First-principles data

rev-vdW-DF2 gives monoclinic HfZrTiSe₅S in Cm (remark: doubtful: it includes the strain energy of another functional's geometry) a formation energy referenced to the Cm phases of HfZrTiS₆ and HfZrTiSe₆ of 4.677 meV/atom.